## AgZnCdGaTe4 (Pm, monoclinic)
GGA-PBEsol results
Cd–neighbour distance averaged over the 4 closest atoms: 2.810 Å
Zn–neighbour distance averaged over the 4 closest atoms: 2.653 Å

## BaMgAu2Cd (C2, monoclinic)
r²SCAN results
Cd–neighbour distance averaged over the 4 closest atoms: 2.867 Å

## Zn2MgCdS3Se (Pm)
GGA-PBEsol results
Cd–neighbour distance averaged over the 4 closest atoms: 2.536 Å
Mg–neighbour distance averaged over the 4 closest atoms: 2.463 Å

## MgCd3SeTe3 (Pm, monoclinic)
r²SCAN results
Cd–neighbour distance averaged over the 4 closest atoms: 2.795 Å
Mg–neighbour distance averaged over the 4 closest atoms: 2.748 Å

## Ag2Cd3HgAl2S8 (Pm, monoclinic)
HSE results
Cd–neighbour distance averaged over the 4 closest atoms: 2.528 Å
Hg–neighbour distance averaged over the 4 closest atoms: 2.632 Å

## Cs2BaCd2S4 (C2/m, monoclinic)
HSE results
Cd–neighbour distance averaged over the 4 closest atoms: 2.600 Å